Calculated properties

1. alpha-Al2O3 [R-3c, no. 167], H-Si pair (H_i–Si_Al), charge -1, spin 1/2, about C3 symmetry, nucleus: Al with 6 O at 1.78 to 1.99 Å, 3.94 Å from the atom with the most spin, mean of 3 alike: HSE06 hybrid DFT ²⁷Al nuclear quadrupole coupling constant (NQCC) -5.95 MHz, electric field gradient asymmetry parameter 0.47, Voronoi spin population of the atom 0.002 electrons, l = 0 projected spin population in the atom's PAW sphere 0.001 electrons, PAW-sphere p spin population of the atom 0.001 electrons, d-orbital spin population in the atom's PAW sphere 0.001 electrons
2. SiClF3* on Si-terminated t-MoSi2(112): r2SCAN+rVV10//rev-vdW-DF2 (remark: the same calculation in rev-vdW-DF2 missed its lab check) adsorbate binding energy (negative = attractive) -0.31 eV, E_f (vs. HF(g), SiH4(g), HCl(g), H2(g)) -5.29 eV
3. aqueous cleavage of the Ti-N bond of Ti(OH)3-NHTi(OH)3 (a cluster model of the oxidised surface of a nitride of Ti) by HF2⁻ with NH4⁺, with 3 extra waters treated explicitly, 1 mol L⁻¹ preassembled etchant, metal first coordinates the incoming group: PBE0-D3(BJ)/SMD//B3LYP-D4 (remark: this method missed its lab check; includes the metal's uptake of water; the metal may hold too few waters; forms with a further bridge, which can be much lower, were left out) ΔG of the reactant complex vs. separated reactants (25 °C) -10.4 kJ mol⁻¹, activation free energy ΔG‡ from the isolated reactants to TS1 at 25 °C (H transfer with formation of the Ti-F bond) 19.8 kJ mol⁻¹, Gibbs energy change at 25 °C from the separated reactants to the first intermediate (bond uncleaved, metal bearing a new group other than water) -53.1 kJ mol⁻¹, relative free energy of TS2 at 25 °C (Ti-F bond formation, separated reactants taken as zero) -30.0 kJ mol⁻¹, relative Gibbs energy ΔG of INT2 (bond uncleaved, incoming non-water group bound to the metal, 25 °C, separated reactants as zero) -69.0 kJ mol⁻¹, TS3 free energy vs. free reactants (Ti-N bond rupture, 25 °C) -48.1 kJ mol⁻¹
4. Si(001)-2×1 with all other surface sites capped by H, band of the Si-Cl stretch of Cl bonded to Si (mixed with the motion of the slab's own bonds; one mode per cell) at the reacting site before the step Cl* + H* → HCl(g) (with one atom from each of two neighbouring top atoms that aren't dimerised (SiH-Cl and SiH-H); each site atom also has an outer H), lateral cell size 2.4 nm²: rev-vdW-DF2 harmonic vibrational frequency 510 cm^-1
5. 4H-SiC, vacancy-assisted diffusion of substitutional N on Si sites, path: the lowest for long-range travel within one plane, charge -2: DD-r2SCAN (remark: not checked against measurements) migration barrier 6.15 eV, migration volume (positive if pressure raises the barrier) 7.8 Å3
6. reaction Al(Me-amd)(CH3)* → Al(Me-amd)* + CH3* on Ru(0001), Me-amd: N,N'-dimethylacetamidinate: harmonic transition-state theory on r2SCAN+rVV10//rev-vdW-DF2 (remark: the same calculation in rev-vdW-DF2 missed its lab check on barriers; no saddle, as the path falls straight to the products) decadic logarithm of the forward rate coefficient in s⁻¹ at 200 °C 9.9, decadic logarithm of the forward rate coefficient in s⁻¹ at 300 °C 10.8, decadic logarithm of the forward rate coefficient in s⁻¹ at 400 °C 11.3, log10(k_rev/s⁻¹) at 300 °C, per site at unit coverages 11.8
7. Ti3AlC(001)/amorphous HfO2/Ti3AlC(001), Hf atom (bonded to 5 O at 2.05 to 2.15 Å; 2.2 Å from the defect's centre; 2.8 Å into the amorphous HfO2 from the electrode's outer plane) at an O vacancy (1.8 Å into the amorphous HfO2 from the electrode's outer plane) in a stack: LAK ΔSCF on r2SCAN geometries (remark: atoms' shifts narrowly missed their lab check; one small model of the interface; the stack's own moments are left out; without the defect, a final state screened by an electron from the metal, up to 1 eV under the poorly screened one; a final state screened by an electron from the metal, up to 1 eV under the poorly screened one; the frozen core made Hf's shifts 21% too large in test molecules) Hf 4f chemical shift relative to the same atom in the absence of the defect -0.32 eV
8. shorted PbTiO3-based FeCAP (P4mm phase, (001) orientation) with Pt(001) electrodes, 17 cation planes thick, ending in TiO2, fcc Pt strained to fit the film, abrupt single-domain model, with Zr in place of all the outermost cations at its top interface, polarized toward the top interface: RPBE on r2SCAN+rVV10 geometries (remark: the same calculation in HSE06 missed its lab check; a band edge is near the Fermi level in r2SCAN+rVV10, so carriers may spill into the film) φBn at the interface where P points from the electrode into the film 0.90 eV, electron Schottky barrier height with polarization pointing toward the interface 1.59 eV, p-type Schottky barrier with polarisation pointing away from the interface 0.91 eV, p-type Schottky barrier with polarisation pointing towards the interface 0.22 eV
9. aqueous conversion of [Au(C2O4)(H2O)2]⁺ (square planar, singlet, ligand bound by 2 carboxyl O) to [Au(C2HO4)(OH)(H2O)2]⁺ (square planar, singlet, ligand bound by 1 carboxyl O, protonated at carboxyl O), balanced by liquid water; ligand, in any protonation state: oxalate: PBE0-D3(BJ)/SMD//B3LYP-D4 with no outer waters (remark: not checked against measurements) standard Gibbs free energy change at 25 °C 15.8 kJ mol⁻¹
10. freestanding (001)-oriented monoclinic Hf0.5Zr0.5O2 (P21/c) thin film with a thickness of 2 cation layers, alternating Hf and Zr planes, 2 H2O adsorbed per 27 Å² cell on each surface: r2SCAN+rVV10 (remark: not checked against measurements) surface stress along the 5.11 Å cell edge (tensile positive) 0.30 N/m, surface stress ⊥ 5.11 Å cell edge (+ tensile, − compressive) 1.66 N/m, magnitude of the surface shear stress along the 5.11 Å cell edge 0.92 N/m
11. GaN(0001), with OH on three in four of the top Ga atoms and H2O on the rest, band of the O-H stretch of hydrogen-bonded OH2 bonded to Ga (the 5th highest in wavenumber of 5 such; one mode per cell), 1.0 nm² cell: DFT (PBEsol) (remark: not checked against measurements; the slab has an unscreened polarization field) IR intensity per cell with the field normal to the surface 2.1 km/mol
12. beta-Si3N4 [P63/m], interstitial Ti, charge 0, spin 1, about Ci symmetry, nucleus: Ti with 6 N at 2.44 to 2.46 Å and 6 Si at 2.71 to 2.81 Å, part of the defect and with the most spin: r2SCAN on HSE06 geometries (remark: not checked against measurements; this charge is never the stable one) CQ(⁴⁷Ti) 27.5 MHz
13. initially bare anatase TiO2(101), after replacing 2.6 O per nm² by 2 Cl each, 1.16 nm² cell: HSE06//r2SCAN+rVV10 surface-modification-induced change in vacuum level relative to the electrostatic potential at the slab center 1.05 eV
14. gas-phase dissociative ionization e⁻ + PGMEA → CH3CHOC(O)CH3 + CH2OMe⁺ + 2 e⁻, parent molecule: 1-methoxy-2-propyl acetate: PBE0-D3(BJ)//ωB97X-D3(BJ) 0 K thermochemical threshold energy 10.48 eV
15. formation of SiN(C(CH3)(NCH3))(CH3)* and I* from SiIN(C(CH3)(NCH3))(CH3)* on the Si-terminated (011) facet of RhSi in the MnP structure (indexed with b < a < c): rev-vdW-DF2 d(Si–I) at the transition state for the bond being cleaved 3.60 Å, imaginary frequency of the transition state (magnitude, rigid slab) 110 cm^-1, transition-state net Bader charge of the adsorbate 0.06 e, zero-point energy contribution to the forward activation barrier -0.02 eV
16. Cu2O(100) with 5.6 bridging OH per nm² (a model of copper's native oxide), HfCl4 adsorbed on a full inhibitor layer of aniline (bound by aniline + OH* → C6H6N* + H2O; 4.2 per nm²), less one molecule per cell,, 1.43 nm² cell: HSE06-D3(BJ)//r2SCAN+rVV10 (remark: not checked against measurements) energy change on adsorption of the intact molecule (negative if bound) -1.41 eV
17. gas-phase adduct of CuCl with Si2Cl6 preceding the silylation step that forms Cu(SiCl3) and SiCl4, singlet spin state: ωB97X-D3(BJ) entropy relative to the separated reactants at 298 K and 1 bar -131.2 J/(mol K), length of the additional Cu-Cl bond between the two reactants 2.23 Å, Mayer bond order of the additional Cu–Cl bond between the two reactants 0.48, net Hirshfeld charge on the first reactant moiety -0.22 e
18. zero-bias MIM junction of FE HfO2(001) (Pca2_1) with Cu(111) on both sides, single-domain film of 8 cation layers, sharp interfaces, fcc Cu electrodes strained to the film lattice, P relative to cubic fluorite: RPBE on r2SCAN+rVV10 geometries (remark: the same calculation in r2SCAN+rVV10 missed its lab check; the electrode is strained by up to 5.3%; includes any change in the interface's bonding) change in electron Schottky barrier height on polarization reversal (P away from minus toward the electrode) -0.23 eV
19. single Li atom adsorbed on a suspended 2H-MoS2 monolayer: HSE06 hybrid DFT (remark: depends on the cell's size; such values missed their lab check) (+/0) donor level above the valence band 1.73 eV, (+/0) donor level below the conduction band 0.49 eV, vacuum-aligned ε(+1/0) -4.64 eV
20. alpha-quartz SiO2, Se replacing O, charge -1, spin 1/2, about C1 symmetry, nucleus: O with 2 Si at 1.58 to 1.67 Å, 1.67 Å from the atom with the most spin: HSE06 hybrid DFT (remark: this charge is never the stable one) oxygen-17 hyperfine interaction tensor eigenvalue closest to zero -20.8 MHz, ¹⁷O A-tensor eigenvalue of intermediate magnitude -21.1 MHz, ¹⁷O principal hyperfine coupling constant (largest in magnitude) -25.7 MHz, A_iso^core(¹⁷O) 0.38 MHz
21. aqueous cleavage of the Si-Si bond of SiH(OH)-SiH2 in the ring SiH(OH)(SiH2)4 (a cluster model of amorphous silicon) by HF, 3 extra explicit H2O, [etchant] = 1 M, associative pathway: r2SCAN-D4/SMD//B3LYP-D4 (remark: this method missed its lab check; in ωB97M-V/SMD it lies below a neighboring minimum, so is no barrier from that side) Gibbs free energy change at 25 °C from the isolated reactants to the third transition state (transfer of hydrogen) 40.5 kJ mol⁻¹
22. monoclinic (P21/c) HfO2, clamped to the polar phase's (001) plane at -3% biaxial strain, in its own lowest orientation: r2SCAN meta-GGA (remark: not checked against measurements) ⟨ε^S⟩, static relative permittivity 16.6, zero-frequency out-of-plane permittivity, strain-clamped, with the long axis along the film normal and an in-plane twofold axis 14.5, average ion-clamped dielectric constant ε∞ 4.59, smallest principal value of εr^S (static) 14.0, intermediate principal clamped static permittivity ε^S 17.4, largest principal static dielectric constant at fixed strain 18.4
23. intermediate of the gas-phase reaction HCl + Si(NH2)4 → NH3 + SiCl(NH2)3, singlet, whose only reacting bonds are the old Si-N and the new H-N; second reactant: a molecular model of an amino group; surface modeled: silicon nitride: ωB97X-D3(BJ) entropy relative to the separated reactants at 298 K and 1 bar -131.3 J/(mol K), net Hirshfeld charge on the first reactant moiety -0.41 e
24. bare W(110) surface, reaction HfCl4 → HfCl3* + Cl* at a full inhibitor layer of p-toluidine (bound by toluidine → C7H8N* + ½ H2; 2.0 per nm²), in-plane cell area 1.48 nm², pressure of the gas 10 Pa: transition-state theory on r2SCAN+rVV10 (remark: not checked against measurements; an unconfirmed saddle; the product can fall back, so it assumes a further step that takes 1 s; with estimated vibrations) log10(net TOF / s⁻¹) at 150 °C, without competing reactions -7.0, log10(net TOF / s⁻¹) at 250 °C, without competing reactions -6.9, log10(net TOF / s⁻¹) at 350 °C, without competing reactions -8.0
25. intermetallic LiRhGa2 [Fm-3m, no. 225], (001) single crystal, in-plane transport perpendicular to [110], fully diffuse surface scattering (p = 0): r2SCAN + a Boltzmann size-effect model (remark: not checked against measurements; its bulk resistivity comes from a calculation that missed its lab check) resistivity of a 5 nm wide square wire at 295 K 32.6 uOhm cm, resistivity of a 10 nm wide square wire at 295 K 24.0 uOhm cm, resistivity of a 20 nm wide square wire at 295 K 20.0 uOhm cm
26. asymmetric Σ9 [1-10] tilt boundary in face-centred cubic silver with boundary plane (111) in one grain and (-1-15) in the other: r2SCAN meta-GGA (remark: not checked against measurements; may depend on the cell's size) reversible work of separation into plain, relaxed crystal faces 1.60 J/m²
27. amorphous In2O3, O atom (bonded to 4 In; 3.22 Å from the defect) at interstitial H (charge -1; as H on metal; nearest metals In at 1.8 Å, In at 2.0 Å, In at 2.8 Å, In at 3.2 Å and In at 3.3 Å): LAK on r2SCAN geometries (remark: such values missed their lab check; a learned potential made the glass; usually not the lowest form at this charge) C_Q(¹⁷O) 1.66 MHz
28. aqueous conversion of [Ti(C2H7O7P2)(OH)(H2O)3]²⁺ (octahedral, singlet, ligand bound by 2 phosphoryl O, protonated at alcohol O and phosphoryl O ×3) to [Ti(C2H8O7P2)(OH)2(H2O)3]²⁺ (octahedral, singlet, ligand bound by 1 phosphoryl O, protonated at alcohol O and phosphoryl O ×4), balanced by liquid water; ligand, in any protonation state: 1-hydroxyethane-1,1-diphosphonate: LC-ωPBE-D3(BJ)/SMD//B3LYP-D4 with no outer waters (remark: not checked against measurements) standard Gibbs free energy change at 25 °C 26.0 kJ mol⁻¹
29. the aqueous cleavage of the Si-O bond of Si(OSiH3)2(OH)-OH (a cluster model of SiO2) by HF, 3 further explicit waters, etchant at 1 mol/L, associative path: DLPNO-CCSD(T)/CBS//B3LYP-D4 plus ωB97M-V/SMD solvation (remark: this method missed its lab check; the change with temperature is unreliable) decadic logarithm of the Eyring–Polanyi rate per bond in s⁻¹ at 80 °C with etchant at 1 mol dm⁻³ 1.1
30. indium gallium zinc oxide (InGaZnO4) [P2/m, no. 10], Ir replacing Ga, cation-ordered structure, total magnetic moment 1 μB for q = +1 and 2 μB for q = 0: HSE06 hybrid DFT configuration coordinate displacement ΔQ for the +1/0 transition 2.17 amu^½ Å, maximum ionic displacement between the +1 and 0 charge states 0.22 Å
31. amorphous In-Ga-Zn oxide (In:Ga:Zn = 3:2:1), In atom (neighbours O at 2.14, 2.14, 2.19, 2.19, 2.25 and 2.29 Å; nearest metal Ga at 3.20 Å; 4.66 Å from the defect) at an O vacancy (charge +1; the missing O was bonded to 1 In and 2 Ga; nearest metals Ga at 1.8 Å, Ga at 2.1 Å, In at 2.6 Å, Ga at 3.3 Å and Zn at 3.6 Å): r2SCAN meta-GGA (remark: not checked against measurements; a learned potential made the glass; it may ionize in a larger cell; this method's Ga and In couplings were 30 to 70% too small in two measured radicals; the isotropic part lacks core polarization; this form is never the stable one in HSE06) Fermi contact term for ¹¹⁵In 127 MHz, principal value of A(¹¹⁵In) with the smallest magnitude 126 MHz, ¹¹⁵In hyperfine coupling tensor principal component (intermediate in magnitude) 126 MHz, principal value of A(¹¹⁵In) with the largest magnitude 131 MHz
32. amorphous Si44N62H26 (a model of SiN:H at 20 at.% H concentration), one H2 molecule, energetically preferred site in one glass model, centered 2.2 Å from the nearest atom of the unperturbed network, closest approach H–H at 2.15 Å: r2SCAN+rVV10 (remark: not checked against measurements; the glass is a bond-switching model) solution energy (relative to the free gas, negative if bound) 0.01 eV, zero-point energy correction to the solution energy 0.10 eV